Computed values

According to DFT (r2SCAN), O-site vacancy in the amorphous phase of In₂O₃ (remark: a learned potential made the glass; not checked against measurements; the RPA puts such levels lower in energy; some of its traps are shallow in r2SCAN, and may ionise in a larger cell) has a sample-to-sample standard deviation of the +2/0 charge-state transition level, between the ground-state sites of each charge of 0.12 eV. At the HISS level, interstitial hydrogen in amorphous indium silicon zinc oxide (In:Si:Zn = 3:1:2) (remark: a learned potential made the glass; not checked against measurements) shows a SD over samples of ε(+1/-1) (most stable site for each charge, hydride only at q = -1) of 0.16 eV.